{"compound": "FeCoIr", "space_group": "I4mm", "method": "r2SCAN", "calculated band gap [eV]": 0.0}
{"compound": "Li2YNpCl8", "space_group": "P2/m", "method": "r²SCAN+rVV10", "calculated band gap [eV]": 1.8}
{"compound": "Rb4K2SbAs", "space_group": "P-6m2", "method": "r²SCAN+rVV10", "calculated band gap [eV]": 0.4}
{"compound": "LiTi2(PO4)3", "space_group": "R-3c", "method": "HSE06", "calculated band gap [eV]": 4.3}
{"compound": "FeIr2", "space_group": "Cmcm", "method": "HSE06", "calculated band gap [eV]": 0.0}
{"compound": "HoAuPb", "space_group": "F-43m", "method": "HSE06", "remark": "4f levels left out", "calculated band gap [eV]": 0.0}
{"compound": "LiNpBr5", "space_group": "C2/c", "method": "HSE06", "calculated band gap [eV]": 2.9}
{"compound": "YRu2GeP", "space_group": "I4mm", "method": "HSE06", "calculated band gap [eV]": 0.0}
{"compound": "BaAuInGe2", "space_group": "I4mm", "method": "r2SCAN", "calculated band gap [eV]": 0.0}
{"compound": "In2S3", "space_group": "C2/m", "experiment": "In2S3 (β, I41/amd): band gap 2.0 eV", "method": "HSE06", "calculated band gap [eV]": 1.8}
{"compound": "FrAm(SO4)2", "space_group": "P-1", "method": "HSE06", "calculated band gap [eV]": 3.4}
{"compound": "Li6Fe5O12", "space_group": "C2", "method": "r²SCAN+U", "calculated band gap [eV]": 0.5}
{"compound": "NiHf4S8", "space_group": "C2/m", "method": "HSE06", "calculated band gap [eV]": 0.0}
{"compound": "Ti3AsSe3", "space_group": "P6_3/m", "method": "HSE06", "calculated band gap [eV]": 0.0}
{"compound": "LiCa2IrO6", "space_group": "P21/c", "method": "HSE06", "calculated band gap [eV]": 0.8}
{"compound": "RbOsCl2F6", "space_group": "Pmmn", "method": "HSE06", "calculated band gap [eV]": 3.6}